First-principles data

reaction Ir(EtCp)(chd)(g) + 13/2 N2H4(g) → Ir(s) + 13 HCN(g) + 15 H2(g), chd: 1,3-cyclohexadiene
functional: rev-vdW-DF2
remark: this method missed its lab check, putting depositions too far uphill
electronic energy change of the reaction, ΔE: 15.22 eV
reaction free energy at 200 °C with each gas at 1 bar: -2.81 eV
reaction free energy at 300 °C with each gas at 1 bar: -5.70 eV
reaction free energy at 400 °C with each gas at 1 bar: -8.63 eV